First-principles data

Within r²SCAN+rVV10, Cmcm InBr(110) on Fd-3m Si(110), fit 2 is found to have a work of separation of 1.24 J/m², a shortest distance across of 2.34 Å and an interface dipole of -0.403 eV.
Within r²SCAN+rVV10 with HSE06 band edges, 1L GaS in contact with PdBi2 (remark: this method failed a lab check: a barrier's change between two contacts, against spectra) is found to have an electron barrier of 0.361 eV and a hole barrier of 2.91 eV.
Within r²SCAN+rVV10, P6/mmm TaB2(10-11) on P63/mmc SrCuAs(10-10), fit 3 is found to have a shortest distance across of 1.95 Å and an interface dipole of 0.876 eV.
monoclinic ZnSiO3(110) on X1-La2SiO5(100) was studied in r²SCAN+rVV10, where its work of separation equals 1.19 J/m², its shortest distance across equals 1.91 Å and its interface dipole equals 2.51 eV.